{"compound": "Y2Ir3PtGe4", "space_group": "P-4m2", "method": "r2SCAN", "resistivity–mean free path product along the worst axis [×10⁻¹⁶ Ω m²]": 65.4}
{"compound": "TaMn5Al4", "space_group": "P4/mmm", "method": "r2SCAN", "resistivity–mean free path product along the worst axis [×10⁻¹⁶ Ω m²]": 41.6}
{"compound": "VPd5Pt6", "space_group": "Cmmm", "method": "r2SCAN", "resistivity–mean free path product along the worst axis [×10⁻¹⁶ Ω m²]": 11.0}
{"compound": "Sr6Au2P", "space_group": "Pnnm", "method": "r2SCAN", "resistivity–mean free path product along the worst axis [×10⁻¹⁶ Ω m²]": 54.5}
{"compound": "La6C2O2N", "space_group": "C2/m", "method": "r2SCAN", "resistivity–mean free path product along the worst axis [×10⁻¹⁶ Ω m²]": 29.8, "transport spin polarization P_t [%]": -7}
{"compound": "Sr2Pd3InGa4", "space_group": "P-4m2", "method": "r2SCAN", "resistivity–mean free path product along the worst axis [×10⁻¹⁶ Ω m²]": 30.4}
{"compound": "Sr2CuAl2", "space_group": "Immm", "method": "r2SCAN", "resistivity–mean free path product along the worst axis [×10⁻¹⁶ Ω m²]": 43.1}
{"compound": "Pd12PtSb3", "space_group": "P4/mmm", "method": "r2SCAN", "resistivity–mean free path product along the worst axis [×10⁻¹⁶ Ω m²]": 45.4}
{"compound": "Mn3Co2", "space_group": "R-3m", "method": "r2SCAN", "resistivity–mean free path product along the worst axis [×10⁻¹⁶ Ω m²]": 20.2}
{"compound": "La6OsPt2Cl3", "space_group": "C2/m", "method": "r2SCAN+rVV10", "resistivity–mean free path product along the worst axis [×10⁻¹⁶ Ω m²]": 96.6}
{"compound": "Y4RuIr", "space_group": "P21/c", "method": "r2SCAN", "resistivity–mean free path product along the worst axis [×10⁻¹⁶ Ω m²]": 33.1}
{"compound": "Sc3Cu4", "space_group": "I4/mmm", "method": "r2SCAN", "resistivity–mean free path product along the worst axis [×10⁻¹⁶ Ω m²]": 47.0}
{"compound": "Y3Ni3Zn8", "space_group": "Immm", "method": "r2SCAN", "resistivity–mean free path product along the worst axis [×10⁻¹⁶ Ω m²]": 25.2}
{"compound": "FeGaGe", "space_group": "Fddd", "method": "r2SCAN", "resistivity–mean free path product along the worst axis [×10⁻¹⁶ Ω m²]": 37.9}
{"compound": "Mg3Cu13", "space_group": "P4mm", "method": "r2SCAN", "resistivity–mean free path product along the worst axis [×10⁻¹⁶ Ω m²]": 14.1}
{"compound": "CaAl11", "space_group": "I41/amd", "method": "r2SCAN", "resistivity–mean free path product along the worst axis [×10⁻¹⁶ Ω m²]": 13.0}
{"compound": "VRhH", "space_group": "P4/mmm", "method": "r2SCAN", "resistivity–mean free path product along the worst axis [×10⁻¹⁶ Ω m²]": 9.61}
{"compound": "C14 Laves phase YTc2", "method": "r2SCAN", "resistivity–mean free path product along the worst axis [×10⁻¹⁶ Ω m²]": 13.0}
{"compound": "Rh3PtSn", "space_group": "P-1", "method": "r2SCAN", "resistivity–mean free path product along the worst axis [×10⁻¹⁶ Ω m²]": 15.3, "transport spin polarization P_t [%]": 10}
{"compound": "TiNb2Pd8", "space_group": "C2/m", "method": "r2SCAN", "resistivity–mean free path product along the worst axis [×10⁻¹⁶ Ω m²]": 28.2}
{"compound": "NbNiP2", "space_group": "Pnma", "method": "r2SCAN", "resistivity–mean free path product along the worst axis [×10⁻¹⁶ Ω m²]": 31.4}
{"compound": "Fe2Pd8Cu", "space_group": "C2/m", "method": "r2SCAN", "resistivity–mean free path product along the worst axis [×10⁻¹⁶ Ω m²]": 18.0, "transport spin polarization P_t [%]": 63}
{"compound": "V6Rh12Zn", "space_group": "R-3", "method": "r2SCAN", "resistivity–mean free path product along the worst axis [×10⁻¹⁶ Ω m²]": 23.1}
{"compound": "La3Os", "space_group": "Pnma", "method": "r2SCAN", "resistivity–mean free path product along the worst axis [×10⁻¹⁶ Ω m²]": 40.0}
{"compound": "Ag2Sn3Se6", "space_group": "C2/m", "method": "r2SCAN", "resistivity–mean free path product along the worst axis [×10⁻¹⁶ Ω m²]": 35.8}
{"compound": "Sr5Au2Bi", "space_group": "I4/mcm", "method": "r2SCAN", "resistivity–mean free path product along the worst axis [×10⁻¹⁶ Ω m²]": 49.1, "transport spin polarization P_t [%]": 11}
{"compound": "Ca4MgAu", "space_group": "C2/c", "method": "r2SCAN", "resistivity–mean free path product along the worst axis [×10⁻¹⁶ Ω m²]": 23.5}
{"compound": "CaCuP", "space_group": "P-6m2", "method": "r2SCAN", "resistivity–mean free path product along the worst axis [×10⁻¹⁶ Ω m²]": 37.2}
{"compound": "CaRhAg", "space_group": "Imma", "method": "r2SCAN", "resistivity–mean free path product along the worst axis [×10⁻¹⁶ Ω m²]": 19.1}
{"compound": "HfZr5C4", "space_group": "C2/m", "method": "r2SCAN", "resistivity–mean free path product along the worst axis [×10⁻¹⁶ Ω m²]": 50.7}
{"compound": "Nb4NiSi", "space_group": "I422", "method": "r2SCAN", "resistivity–mean free path product along the worst axis [×10⁻¹⁶ Ω m²]": 18.5}
{"compound": "Sr4Hf3IrO12", "space_group": "P-1", "method": "r2SCAN", "resistivity–mean free path product along the worst axis [×10⁻¹⁶ Ω m²]": 623, "transport spin polarization P_t [%]": -100}